Calculated properties

Q: What does HSE06 on r2SCAN geometries give for an O atom (bonded to 1 In, 2 Ga and 1 Zn; 3.75 Å from the defect) at interstitial H (charge -1; as a hydroxyl; nearest metals Ga at 2.3 Å, Ga at 2.4 Å, Zn at 2.4 Å, In at 2.6 Å and Zn at 2.7 Å) in amorphous InGaZnO4 (remark: such values missed their lab check; a learned potential made the glass; it may ionize in a larger cell; metals trap two of the electrons, and in HSE06 such forms are almost never as stable as charge +1; includes a lasting rearrangement of the glass)?
A: The C_Q(¹⁷O) is 4.05 MHz.

Task: estimate the ωB97M-V/SMD//B3LYP-D4 result for the first intermediate in the aqueous cleavage of the Si-H bond of Si(OSiH3)3-H (a cluster model of silicon's native oxide) by HF2⁻ (3 further explicit waters, etchant at 1 mol/L, associative path; at this point: adduct).
Answer: WBI(Si–H_leaving) 0.78, IAO-derived charge of the silicon center 1.60 e, leaving H atom charge (IAO) -0.28 e and WBI(Si–F, new bond) 0.49